HfNbS₄, isolated sheet; PBEsol; DOS near E_F (about ±0.2 eV): 0.365 states/eV per atom
Sn2Si3C5 [R3m], on the lattice of Ge2Si3C5; rev-vdW-DF2; DOS near E_F (about ±0.2 eV): 0.156 states/eV per atom
ordered Ta₀.₅Nb₀.₅N [Imm2]; PBE; DOS near E_F (about ±0.2 eV): 0.060 states/eV per atom
antiperovskite La₃AlC, strained +1.2% in shear between [110] and [001]; r2SCAN+rVV10; DOS near E_F (about ±0.2 eV): 0.613 states/eV per atom; strain energy: 0.466 meV atom⁻¹; σ_shear: 0.444 GPa
ScTe [P6₃/mmc], +3% [0001] uniaxial strain, lateral dimensions fixed; AM05 (remark: doubtful: the average over energy may be far from the value at the Fermi level itself, and can even change the other way); DOS near E_F (about ±0.2 eV): 0.613 states/eV per atom
cubic LaH₂; r2SCAN; DOS near E_F (about ±0.2 eV): 0.301 states/eV per atom; avg. Fermi velocity v_F: 5.384 10⁵ m/s
Pb₂Si [Imm2], external pressure of 4 GPa; PBEsol; DOS near E_F (about ±0.2 eV): 0.162 states/eV per atom
MoNiSi [F4̄3m], lattice parameters set to TaNiSi values; revPBE; DOS near E_F (about ±0.2 eV): 0.744 states/eV per atom; avg. Fermi velocity v_F: 1.765 10⁵ m/s; spin polarization near E_F: 30.90 %; largest local magnetic moment (spin contribution): 1.220 μB
Ag₃Pt [Pm3̄m]; MS2; DOS near E_F (about ±0.2 eV): 0.296 states/eV per atom; avg. Fermi velocity v_F: 8.307 10⁵ m/s
Sn₃AlN [Pm3̄m]; LAK; DOS near E_F (about ±0.2 eV): 0.475 states/eV per atom
Ta₂VSi₆ [C222]; PBEsol; DOS near E_F (about ±0.2 eV): 0.395 states/eV per atom
ordered InP₀.₂Sb₀.₈ [R3m]; rSCAN (remark: doubtful); DOS near E_F (about ±0.2 eV): 0.035 states/eV per atom
LiY₂Pt [Fm3̄m]; WC; DOS near E_F (about ±0.2 eV): 0.773 states/eV per atom; avg. Fermi velocity v_F: 3.163 10⁵ m/s
KScNb₂O₆ [Amm2]; SCAN; DOS near E_F (about ±0.2 eV): 0.326 states/eV per atom
ordered Pd₂Ge₀.₅Si₀.₅ [C2/m], (001) in-plane biaxial strain of -3.6%, no out-of-plane cell relaxation; PBEsol; DOS near E_F (about ±0.2 eV): 0.313 states/eV per atom; strain energy: 53.14 meV atom⁻¹; avg. in-plane stress (+ = tension): -16.49 GPa
rutile MoO₂ [P4₂/mnm]; PBE; DOS near E_F (about ±0.2 eV): 0.307 states/eV per atom; spin polarization near E_F: 66.78 %
Cs₂HfZrBr₆ [P3̄m1]; WC; DOS near E_F (about ±0.2 eV): 0.568 states/eV per atom
WGeSi [Cm], +1% axial strain in the [010] direction; AM05; DOS near E_F (about ±0.2 eV): 0.141 states/eV per atom
NbMoB₄ [Pmmm]; LDA (VWN); DOS near E_F (about ±0.2 eV): 0.405 states/eV per atom
Ni2SeTe, sheet; PBEsol; DOS near E_F (about ±0.2 eV): 0.895 states/eV per atom
ZrMoN₂ [R3̄m], (101̄0) in-plane biaxial strain of +1.5%, no out-of-plane cell relaxation; PBE; DOS near E_F (about ±0.2 eV): 0.562 states/eV per atom; avg. Fermi velocity v_F: 4.651 10⁵ m/s; avg. in-plane stress (+ = tension): 8.799 GPa
Ti3IrSi4 [Pm], -0.5% biaxial strain in the (001) plane; PBEsol; DOS near E_F (about ±0.2 eV): 0.564 states/eV per atom; strain energy: 0.611 meV atom⁻¹; avg. in-plane stress (+ = tension): -1.242 GPa
AuSn₂Sb₂ [C2/c]; LAK; DOS near E_F (about ±0.2 eV): 0.381 states/eV per atom
Sr2ZrTaO6 [P4/mmm]; PBEsol; DOS near E_F (about ±0.2 eV): 0.184 states/eV per atom
RhCu3 [Cmmm], -1.5% biaxial strain in the (001) plane; PBEsol; DOS near E_F (about ±0.2 eV): 0.700 states/eV per atom; avg. Fermi velocity v_F: 3.969 10⁵ m/s; strain energy: 4.929 meV atom⁻¹; avg. in-plane stress (+ = tension): -4.034 GPa
TaMoN₂ [P3̄m1]; r2SCAN; DOS near E_F (about ±0.2 eV): 0.398 states/eV per atom; avg. Fermi velocity v_F: 6.171 10⁵ m/s
Sb₂GaP₂As [Imm2], lattice parameters set to In₂GaP₂As values; PBE; DOS near E_F (about ±0.2 eV): 0.553 states/eV per atom
CaLaPd₄Ge₄ [C2/m], +3% [010] uniaxial strain, lateral dimensions fixed; PBEsol; DOS near E_F (about ±0.2 eV): 0.533 states/eV per atom; strain energy: 7.846 meV atom⁻¹; uniaxial stress σ (positive in tension): 4.677 GPa
Zn₃As₂ [Pn3̄m]; PBEsol (remark: doubtful); DOS near E_F (about ±0.2 eV): 0.169 states/eV per atom
InGa₃N₃Sb [P3m1]; rev-vdW-DF2; DOS near E_F (about ±0.2 eV): 0.146 states/eV per atom
Fe₃GeS₄O [P6̄m2]; SCAN; DOS near E_F (about ±0.2 eV): 0.510 states/eV per atom; spin polarization near E_F: -86.29 %; largest local magnetic moment (spin contribution): 3.542 μB
MnRhNiGe [F4̄3m]; PBE; DOS near E_F (about ±0.2 eV): 0.814 states/eV per atom; avg. Fermi velocity v_F: 3.491 10⁵ m/s; spin polarization near E_F: -33.10 %; largest local magnetic moment (spin contribution): 3.517 μB